Calculated properties

Task: estimate the LAK on r²SCAN geometries result for an O atom (bonded to 1 In, 1 Ga and 1 Zn; 2.88 Å from the defect) at interstitial H (charge -1; as H on metal; nearest metals Zn at 1.6 Å, In at 2.5 Å, Zn at 2.7 Å, Zn at 3.0 Å and In at 3.1 Å) in a-InGaZnO₄ at a low density of 4.75 g/cm³ (remark: such values missed their lab check; a learned potential made the glass; usually not the lowest form at this charge; includes a lasting rearrangement of the glass).
Answer: quadrupole coupling C_Q of ¹⁷O 3.70 MHz